Simulation summary

Formula, Space group, Case, Functional, Result
CoTiSi, "P-62m, #189", "Mn-on-Ti substitution, 16.7% Mn doping", MS-PBEl, DOS within ~0.4 eV of E_F 0.599 states/eV per atom; near-E_F spin polarization 6.38 %; total magnetic moment per cell 4.029 μ_B; maximum site-projected spin moment 2.915 μ_B
ZnPtZr, "P-62m, #189", -, r2SCAN, DOS within ~0.4 eV of E_F 0.602 states/eV per atom; G_VRH 52.44 GPa; E_Hill 141.8 GPa; second-order elastic constant C11 236.5 GPa; second-order elastic constant C12 128.5 GPa; second-order elastic constant C13 136.4 GPa
Hf4CuGaC2, P-6m2, "neutral Ga-on-Hf antisite (site 2 of 2), 32-atom cell, from the pure elements", PBEsol, defect formation enthalpy ΔH_f 1.99 eV
Zn3Mg2S4Se, "I-4m2, #119", "(1 0 0) surface plane, film thickness 5.8 Å", PBEsol, γ_surf 0.56 J m⁻²
Ti2NbCo6Al3, Pmm2, "Mg substituting for Ti (next to 4 Al and 8 Co), 1 in 8", PBEsol, substitution energy 0.85 eV
Ru5V3, "Pbam, #55", "(1 0 0) surface plane, film thickness 10.4 Å", r2SCAN, E_vac − E_F 4.15 eV
Ge2Si2C, Cm, "(010) surface, 3.6 Å film", r2SCAN, γ_surf 0.97 J m⁻²
VTa2HfC3, "R3m, #160", "neutral Ta-site vacancy (site 1 of 2), 28-atom host supercell, chemical potentials taken from the elemental phases", r2SCAN, defect formation enthalpy ΔH_f 4.07 eV